DFT results

| compound | symmetry | system | functional | remark | result |
|---|---|---|---|---|---|
| reaction Si3H8* → SiH3SiH2* + SiH3* on Ni/Si-terminated NiSi(111) precovered with 8.6 CO per nm² | - | periodic surface cell of 1.16 square nanometres | optB88-vdW//rev-vdW-DF2 | the same calculation in rev-vdW-DF2 missed its lab check on clean surfaces' barriers; the barrier may be too high, as the path starts above the reactants' lowest state; the surface itself rearranges; the layer rearranges into a higher form than its reference, and a lower one may exist | energy of the transition state relative to the gas-phase reactant 2.83 eV; energy of the transition state less that on the clean surface, both relative to the gas 2.69 eV |
| amorphous oxide with a metal composition of In:Ga:Zn = 3:1:1 | - | O atom (bonded to 3 In and 1 Ga; 3.14 Å from the defect) at an O vacancy holding one H (charge -1; as H on metal; the missing O was bonded to 4 In; nearest metals In at 2.2 Å, In at 2.3 Å, In at 2.5 Å, In at 2.6 Å and Ga at 3.5 Å) | HSE06 on r2SCAN geometries | such values missed their lab check; a learned potential made the glass; it may ionize in a larger cell; metals trap two of the electrons, and in HSE06 such forms are almost never as stable as charge +1; the sign means little, as η is near 1 | quadrupole coupling C_Q of ¹⁷O 3.16 MHz |
| monoclinic Ga2O3 | - | Ta substitutional on Ga, Ga site surrounded by 6 O atoms averaging 2.00 Å away, m_tot(q = +2) = 0 μB, m_tot(q = +1) = 1 μB | HSE | such energies were too low in their lab check | vertical photoionization energy (electron release from charge +1) 1.42 eV |
| α-cristobalite SiO2(101) with 4.9 single silanols per nm² | - | band of the antisymmetric Hf-Cl stretch of Cl bonded to Hf (one mode per cell) at the reacting site before the step O-HfCl3* + H2Se → O-HfCl2(SeH)* + HCl (earlier: HfCl4 binds at O-H and loses Cl as HCl), 1.6 nm² cell | GGA-PBEsol | not checked against measurements; less sure, as it couples to atoms that were held | infrared intensity (per cell, field normal to the surface) 5.2 km/mol |
| palladium silicide Pd2Si | #189 | vacancy-assisted Ti migration, occupying the Pd lattice site, associated with a missing Pd atom | r²SCAN | this method missed its lab check | activation energy of diffusion at a fixed vacancy concentration 1.26 eV |
| aqueous cleavage of the Si-P bond of SiH2(OH)-PH2 (a cluster model of phosphorus-doped silicon) by HF2⁻ with NH4⁺ | - | with 3 extra water molecules treated explicitly, 1 mol L⁻¹ preassembled etchant, via an associative pathway | ωB97M-V/SMD//B3LYP-D4 | this method missed its lab check | Gibbs energy barrier at 25 °C (largest rise from the reactants or any minimum reached first) 58.6 kJ/mol; log10 of the Eyring rate per bond in s⁻¹ (25 °C, 1 mol/L of preassociated etchant) 2.5 |
| interstitial H near the interface of Si3N4 on the polar faces of GaN | - | 3.7 Å into the GaN from interface 1, the Ga face, (0001), of GaN against Si3N4, bonded to 1 N at charge +1, bonded to 2 Ga at charge -1 | r²SCAN | one site in one model; shallow levels aren't counted; its depth differs with its charge | stable charge with the Fermi level at the VBM of GaN 1 e; stable charge with the Fermi level at the CBM of GaN -1 e |
| In-Ga-O in the amorphous phase (In:Ga at. ratio 2:1) | - | In atom (bonded to 5 O; to 6 O without the defect; 2.47 Å from the defect) at an O vacancy (charge +2; the missing O was bonded to 4 In; nearest metals In at 2.3 Å, In at 2.3 Å, In at 2.5 Å, In at 2.7 Å and Ga at 3.8 Å) | r²SCAN | such values missed their lab check, which had only other elements; a learned potential made the glass | quadrupole coupling C_Q of ¹¹⁵In 223 MHz; field-gradient asymmetry η 0.41 |
| BN | F-43m | V migration by the interstitial mechanism, path: the lowest for long-range travel, charge +2 | r²SCAN | a change of spin could lower the barrier; a rival form or path lies close; not checked against measurements | migration volume (positive if pressure raises the barrier) -1.6 Å³; slope of the migration barrier with tensile biaxial strain in the (001) plane (minimum over orientations) 53 meV/%; slope of the migration barrier with tensile biaxial strain in the (001) plane (maximum over orientations) 64 meV/%; slope of the migration barrier with tensile strain under uniaxial stress along [110] (minimum over orientations) -39 meV/%; slope of the migration barrier with tensile strain under uniaxial stress along [110] (maximum over orientations) 92 meV/% |
| cleavage of the Si–O bond by aqueous F⁻ in the Si(GeH3)3-OH cluster model of SiGe | - | explicit solvation by 3 further H2O, 1 mol dm⁻³ etchant, by an associative mechanism | ωB97M-V/SMD//B3LYP-D4 | this method missed its lab check | electronic energy of the reactant complex relative to the separated reactants -49.7 kJ/mol; electronic energy of the first transition state relative to the separated reactants (Si-F forms) -29.5 kJ/mol; electronic energy of the intermediate relative to the separated reactants (adduct) -41.8 kJ/mol; electronic energy of the second transition state relative to the separated reactants (Si-O breaks and 2 H transfers) 23.7 kJ/mol; electronic energy of the product complex relative to the separated reactants 13.3 kJ/mol |
| zinc-blende Si0.5Ge0.5 | - | Pt substitutional on Si, an ordered alloy, charge +1, spin 1/2, about C3v symmetry, nucleus: Si with 4 Ge at 2.40 Å, 7.92 Å from the atom with the most spin, mean of 3 alike | HSE | sensitive to the k-mesh; rough, as it's sensitive to the k-mesh; the isotropic part lacks core polarization | isotropic ²⁹Si hyperfine coupling a -3.42 MHz; axial ²⁹Si hyperfine coupling b (A∥ = a + 2b) -1.24 MHz |
| zirconium carbide ZrC | #225 | Ge substitutional on C | RPBE on r2SCAN geometries | not checked against measurements | solution energy (against bulk Ge and diamond) 2.72 eV |
| amorphous oxide with a metal composition of In:Ga:Zn = 2:1:2 | - | 14 Ga atoms, defect-free, melt-quenched sample 7 | r²SCAN | not checked against measurements; a learned potential made the glass | standard deviation over atoms of the initial-state Ga 1s shift 0.16 eV; lowest initial-state Ga 1s binding-energy shift (relative to their mean) -0.35 eV; highest initial-state Ga 1s binding-energy shift (relative to their mean) 0.24 eV |
| amorphous InGaZnO4 of low density (4.75 g/cm³) | - | H on metal at an O vacancy holding one H (charge +1) | r²SCAN | such values missed their lab check, which had only other elements; a learned potential made the glass; some sites include a lasting rearrangement of the glass | size of the quadrupole coupling C_Q of ²H (mean over 24 sites) 0.058 MHz; size of the quadrupole coupling C_Q of ²H (lowest of 24 sites) 0.028 MHz; size of the quadrupole coupling C_Q of ²H (highest of 24 sites) 0.082 MHz; scatter (1σ) of the size of the quadrupole coupling C_Q of ²H (over 24 sites) 0.015 MHz |
| B diffusion along the Σ9 (221)[1-10] symmetric tilt grain boundary in bcc W | - | - | RPBE | the same calculation in r2SCAN missed its lab check | activation energy including any defect formation (along [1-10]) 1.24 eV; activation energy including any defect formation (along [11-4]) 2.25 eV; activation energy in the easiest direction minus the bulk's -0.33 eV; activation energy in the easiest direction minus the bulk's, plus the segregation energy -3.55 eV |
| amorphous oxide with a metal composition of In:Ga:Zn = 1:1:4 | - | Zn atom (bonded to 4 O; 3.97 Å from the defect) at an O vacancy with one H 3.8 Å away (charge -1; as H on metal; the missing O was bonded to 1 In, 1 Ga and 2 Zn; the metals nearest to the vacant site are Zn at 1.6 Å, In at 1.6 Å, Zn at 2.1 Å, Zn at 2.4 Å and Ga at 2.9 Å) | LAK on r2SCAN geometries | such values missed their lab check; a learned potential made the glass; it may ionize in a larger cell; metals trap two of the electrons, and in HSE06 such forms are almost never as stable as charge +1; the sign means little, as η is near 1 | quadrupole coupling C_Q of ⁶⁷Zn 30.9 MHz |
| aqueous ligand substitution [WO3(OH)]⁻ + C2H4O3 → [WO2(C2H2O3)(OH)]⁻ + H2O | - | ligand, in any protonation state: glycolate | PBE0-D3(BJ)/SMD//B3LYP-D4 with no outer waters | not checked against measurements, and ωB97M-V/SMD's mean absolute error on binding constants is 9.3 log units | log10 of the equilibrium constant at 25 °C 5.9 |
| interstitial H in the near-interface region of the HfO2/GaN(0001) system | - | 1.3 Å from interface 1 into the amorphous HfO2 layer, Ga-polar GaN(0001) in contact with a-HfO2, +1 charge state bonded to 1 O, -1 charge state bonded to 2 Hf | TASK | one site in one model; a metastable level in HSE06; includes a wider rearrangement of the stack; the H stays a proton, with its electrons on the stack's own atoms; not converged with the cell's size; the same calculation in HSE06 missed its lab check | transition level above valence band of GaN (0/-1) 1.35 eV |
| rhombohedral LaAlO3 | R-3c | Ru on La's site | r2SCAN with HSE06 band edges | less sure for a partly filled d or f shell; r2SCAN misplaces the host's 4f levels; a charge may not be stable; the host's gap may be too narrow | transition level above valence band (-2/-3) 5.19 eV; transition level below conduction band (-2/-3) 0.12 eV |
| TS1 for aqueous NH3-assisted Si–Ge hydrolysis of the SiGe model cluster SiH(OH)2-GeH3 | - | 3 further explicit waters, etchant at 1 mol/L, associative path; at this point: Si-O forms and H transfer | B3LYP-D4/C-PCM | - | Si-Ge distance (bond to the leaving group) 2.398 Å; magnitude of the imaginary frequency 589 cm-1; Si-O distance (forming bond) 2.043 Å; angle between the forming bond and the bond to the leaving group 86 degrees |
| α-Al2O3 | #167 | pair made of a Si substitutional on Al and a Zn substitutional on Al, charge +1, spin 1/2, about C1 symmetry, nucleus: O with 3 Al at 1.87 to 1.94 Å and 1 Zn at 2.06 Å, 2.56 Å from the atom with the most spin | HSE | - | net p spin on the atom (in its PAW sphere) 0.177 electrons |
| amorphous In2O3 | - | O atom (bonded to 4 In; 2.30 Å from the defect) at an O vacancy (charge +2; the missing O was bonded to 4 In; nearest metals In at 2.1 Å, In at 2.1 Å, In at 2.6 Å, In at 3.0 Å and In at 3.5 Å) | HSE06 on r2SCAN geometries | such values missed their lab check; a learned potential made the glass | quadrupole coupling C_Q of ¹⁷O 3.07 MHz |
| Si(100)-(2×1), with one H on each dimer atom | - | band of the bend of CH bonded to two C and Hf (mixed with the C-C stretch of CH bonded to two C and Hf; the 2nd highest in wavenumber of 6 such; 3 modes per cell) at the reacting site after the step Si-H* + Hf(MeCp)2Me(OMe) → Si-Hf(MeCp)2(OMe)* + CH4, 1.2 nm² cell | GGA-PBEsol | the product may have lower forms | harmonic wavenumber (intensity-weighted mean) 1208 cm-1 |
| GaInSe2Te monolayer (α-In2Se3 type, Se-Ga-Te-In-Se bottom to top) | - | relaxed starting from the polar arrangement, bottom metal 4-fold, top metal 6-fold coordinated | HSE06 on r2SCAN+rVV10 geometries | not checked against measurements; rough, as the gap is nearly or fully closed; another form is lower than the polar one | valence band maximum relative to the vacuum above (at Γ) -5.785 eV; conduction band minimum relative to the vacuum above (at Γ) -5.756 eV |
| regular C-C bond with added NH near the interface of SiO2 on the polar faces of 4H-SiC (model 4) | - | 1.1 Å from the SiO2/4H-SiC(0001) Si-face interface (interface 1), on the 4H-SiC side | HSE | one site in one model; the defect moves or rebonds away from this site; a lower structure may be missing; its depth differs with its charge; not checked against measurements | binding energy (positive if bound) relative to a free NH radical (charge +1 before and after) 4.84 eV; binding energy (positive if bound) relative to a free NH radical (Fermi level at the VBM of 4H-SiC) 3.76 eV |
| Ti(cyclo[CCHCHCHCH])Cp adsorbed on Si/Ti-terminated Ti5Si3(0001) | - | - | rev-vdW-DF2 | the program warned about an electronic state; an adsorbate's ring lies on the surface, and has nearly left its metal | shortest bond from adsorbate Ti to surface Si 2.60 Å; shortest bond from adsorbate Ti to surface Ti 2.71 Å; shortest bond from adsorbate C to surface Si 2.07 Å; shortest bond from adsorbate C to surface Ti 2.29 Å; longest Ti-C bond length within the adsorbate 2.46 Å; longest C-C bond length within the adsorbate 1.49 Å |
| the aqueous oxidation of the Si-Si bond of SiH(SiH3)F-SiH3 (a cluster model of silicon) by H2O2 with NH3 | - | 3 further explicit waters, etchant at 1 mol/L, its parts already together, multistep oxidation | ωB97M-V/SMD//B3LYP-D4 | this method missed its lab check | Gibbs energy of the reactant complex relative to the separated reactants (25 °C) 18.3 kJ/mol; Gibbs energy of the intermediate relative to the separated reactants (adduct, 25 °C) 2.1 kJ/mol; Gibbs energy of the second transition state relative to the separated reactants (Si-O forms, Si-Si breaks, O-O breaks and 2 H transfers, 25 °C) 35.8 kJ/mol; Gibbs energy of the product complex relative to the separated reactants (25 °C) -520.9 kJ/mol |
| zinc blende AlN with B on 8.33% of the cation sites and Y on 8.33% of the cation sites | - | stress-free, one quasi-random Al40B4Y4N48 cell | r2SCAN+rVV10 | not checked against measurements | lattice constant a 4.379 Å |
| clean (0001)-oriented β-Si3N4 surface | - | etch step *Si + *NH2 + HBr(g) → *Si-Br + NH3(g) (HBr turning NH2 into NH3; once the site has reacted with 2 HBr), lateral cell size: 1.50 nm² | rev-vdW-DF2//r2SCAN+rVV10 | not checked against measurements; a ligand bridges two atoms, which the equation doesn't show; the surface is metastable, as it has a lower form | reaction energy (from the separated reactants to the separated products) -0.27 eV |
| isolated slab with 4 metal-atom layers built from bulk non-polar Pbcn ZrO2 in the (110) orientation | - | indexed in a 5.0 × 5.6 × 5.2 Å basis, double-sided H2O adsorption, 3 per side per 39 Å² cell | PBEsol on r2SCAN+rVV10 geometries | the same calculation in r2SCAN+rVV10 missed its lab check; the Pbcn crystal isn't quite a minimum; the bare film is only metastable; it may have no barrier to the lower form; only metastable | energy change from the bare film (per H2O taken up, negative if favorable) -1.395 eV |
| vanadium nitride VN | #187 | Rh interstitial | RPBE on r2SCAN geometries | not checked against measurements | solution energy (against bulk Rh) 11.63 eV |
| bare aluminum (111) substrate | - | band of the symmetric Si-C stretch of CH3 bonded to Si (one mode per cell) at the reacting site before the step SiMe3* → SiMe2* + Me* (earlier: SiMe3(NMe2) dissociates at its bond to NMe2), slab model with a cell area of 1.1 nm² | rev-vdW-DF2 | not checked against measurements | infrared intensity (per cell, field normal to the surface) 6.5 km/mol |